First-principles data

Q: What does hybrid DFT (HSE06) give for the GaAl4P5 (010) surface (space group Imm2) (AlP-terminated, with AlP, AlP and AlP beneath, from the bulk band edges)?
A: The electron affinity is 3.81 eV.

Q: What does DFT (r2SCAN) give for the (101) surface of Ti3Ni4Sb4 (space group I-42m) (ending in Ni over TiSb and Ni, from the bulk band edges)?
A: The electron affinity is 3.82 eV.

Q: What does r2SCAN+rVV10 give for the Ba3Sb4 (101) surface (space group Fdd2) (Sb-terminated, with Sb and 2 Ba beneath, from the bulk band edges)?
A: The electron affinity is 3.16 eV.

Task: estimate the DFT (r2SCAN) result for the (10-12) surface of KScMo2O8 (space group P-3m1) (ending in half a plane of O over half a plane of O and MoO2, from the bulk band edges).
Answer: electron affinity 3.95 eV

Task: estimate the DFT (r2SCAN) result for the Ca2FeN2 (001) surface (space group C2/m) (Ca-terminated, with N beneath, from the bulk band edges).
Answer: electron affinity 1.70 eV

Q: What does DFT (r2SCAN) give for the La3FeAlS7 (10-10) surface (space group P63) (terminated by a half layer of Fe, with S beneath, from the bulk band edges)?
A: The electron affinity is 3.90 eV.

Task: estimate the DFT (r2SCAN) result for the Ca3SeS2 (10-12) surface (space group P-3m1) (Ca3SeS2-terminated, with Ca3SeS2 beneath, from the bulk band edges).
Answer: electron affinity 2.33 eV

Task: estimate the DFT (r2SCAN) result for the Rb2In3 (110) surface (space group I4/mmm) (Rb-terminated, with In beneath, from the bulk band edges).
Answer: electron affinity 1.89 eV